Calculated properties

* silicon carbide (space group P63mc), Ge_C at a single Shockley stacking fault (1SSF) of type (3,1) on (0001), 4H polytype, Zhdanov notation read towards the Si face, charge state 0: r2SCAN (VASP) Bader charge of Ge at the site nearest the fault plane -1.9 e, minimum Ge–Si separation for the site nearest the fault plane 2.162 Å, distance of the Ge atom from its nominal position when occupying the site nearest the fault plane 0.02 Å, Bader charge of Ge far from the fault -1.9 e, shortest Ge–Si bond length far from the fault 2.163 Å, off-site shift Δr(Ge) at a site remote from the fault 0.02 Å
* Ru(0001)-(2×2) with 0.25 ML of O in hcp sites, Ge atom (in GeH3; bonded to 3 H, and to 3 Ru of the surface) of reacted GeH4 (split into GeH3 (on Ru) and H (on Ru)), surface concentration Γ = 0.99 nm⁻²: r2SCAN on r2SCAN+rVV10 geometries (remark: other products may be lower) ground-state Bader charge of Ge 0.93 e, QTAIM charge of Ge in the presence of the core hole, including the hole's charge 0.74 e, Bader electron gain ΔN of the adsorbate in response to core ionization (overestimates the transferred charge) 0.91